rev-vdW-DF2 on r²SCAN+rVV10 geometries predicts that the reaction Si-N + H2 → Si-H + H-N of one molecule with one Si-N bond in non-crystalline Si₃N₄ (for one 1.79 Å Si–N bond chosen for its low-energy transition state, attacked Si coordinated by 4 N, leaving N by 3 Si, Si–N–Si angles 108° and 123° to that bond) (remark: the same calculation in r2SCAN+rVV10 missed its lab check on reaction energies; a learned potential made the glass) has a ΔEr with respect to the isolated gas molecule and the empty glass host (exothermic if < 0) of 0.21 eV.

HSE06-D3(BJ)//r²SCAN+rVV10 predicts that the reaction Sn (second layer) + Ge (top layer) → Sn (top layer) + Ge (second layer) (direct exchange between the top two layers; the two bonded atoms swap places directly, with no adatom or vacancy to help) on Ge(001)-(2×1)-H surface (2.56 nm² supercell) (remark: not checked against measurements) has a reaction energy ΔE of 0.04 eV.

r²SCAN on r²SCAN+rVV10 geometries predicts that the reaction Zr-O + HCl → Zr-Cl + H-O of one molecule with one Zr-O bond in non-crystalline ZrO₂ (at a typical 2.02 Å bond making Zr–O–Zr angles of 107° and 145°, target Zr bonded to 7 O, leaving O to 3 Zr) (remark: the same calculation in r2SCAN+rVV10 missed its lab check on reaction energies; a learned potential made the glass; other bonds change too; the search is unsure in glasses with a metal; the molecule falls apart with no barrier; the attacked bond doesn't fully break) has a ΔEr with respect to the isolated gas molecule and the empty glass host (exothermic if < 0) of 1.36 eV.

optB88-vdW//r²SCAN+rVV10 gives the reaction OH* + ethanedithiol → C2H5S2* + H2O (ethanedithiol = 1,2-ethanedithiol) on amorphous HfO₂ surface bearing 6.7 OH groups per nm² (surface cell area 1.19 nm²) (remark: not checked against measurements; one patch of a glass that a learned potential made; the product isn't quite the equation's) a reaction energy to the adsorbed products, relative to the separated reactants of -0.68 eV and an overall reaction energy, separated reactants to separated products of -0.25 eV.

rev-vdW-DF2//r²SCAN+rVV10 predicts that the reaction PH2(tBu) → C4H10P* + H* (by P-H scission, with the H going to the surface's O; PH2(tBu) = (tert-butyl)phosphine) on amorphous Al2O3 with 7.2 OH per nm² (1.11 nm² cell) (remark: not checked against measurements; one patch of a glass that a learned potential made; the slab has a lower form) has a reaction energy to the adsorbed products, relative to the separated reactants of 0.22 eV.

RPBE//r²SCAN+rVV10 gives the reaction SiCl2(g) → SiCl2* (addition to dangling bonds; the Si atom bridges the two sites) at the two atoms of one dimer (bare Ge and bare Ge) on bare Ge(001)-2×1 surface (2.56 nm² supercell) (remark: not checked against measurements) an energy of the product relative to the separated reactants of -1.17 eV.

optB88-vdW//rev-vdW-DF2 gives the surface reaction SiH₃CH₃* → SiH₂CH₃* + H* on the Si-terminated PtSi(011) surface (axes b < a < c) (remark: not checked against measurements) a reaction energy at infinite separation of the adsorbed species of -1.30 eV.

rev-vdW-DF2 predicts that the reaction NbH3Cp2* → NbH2Cp2* + H* on Si-terminated NbSi2(10-12) (remark: this method puts whole depositions too far uphill) has a reaction energy at infinite separation of the adsorbed species of -1.08 eV.

RPBE//rev-vdW-DF2 predicts that the surface reaction PO(ads) → O(ads) + P(ads) on Al/Co-terminated CoAl(110) (remark: not checked against measurements) has a reaction energy at infinite separation of the adsorbed species of -0.22 eV.

r²SCAN+rVV10 predicts that the etch step (*Si)2(*SiBr)SiBr → the surface without it + SiBr2(g) (SiBr2 leaving, with its neighbour's Br; once the site has reacted with 1 Br2) on bare Si(100), with buckled dimers (p(2×2)) (1.18 nm² cell) (remark: this method missed its lab check on desorption; for the first to leave a perfect terrace) has a reaction energy including product desorption of 5.48 eV and a desorption energy of the volatile product of 2.79 eV.

optB88-vdW//r²SCAN+rVV10 predicts that the reaction [C2H6N]* + Ru(PhEt)(Et-chd) → [C2H6N]Ru(PhEt)* + Et-chd (Ru(PhEt)(Et-chd) = (1-ethyl-1,4-cyclohexadiene)(ethylbenzene)ruthenium) at a full inhibitor layer of bis(dimethylamino)dimethylsilane (bound by SiMe2(NMe2)2 → SiC4H12N* + C2H6N*; 1.1 per nm²), less one molecule per cell, on clean TiN(100) surface (surface cell area 1.78 nm²) (remark: not checked against measurements) has an overall reaction energy, separated reactants to separated products of -0.25 eV.

r²SCAN+rVV10//rev-vdW-DF2 gives *CCHC(C)O → *CCHCC + *O over Ru(101̄1) (remark: not checked against measurements) a reaction energy at infinite separation of the adsorbed species of -0.61 eV.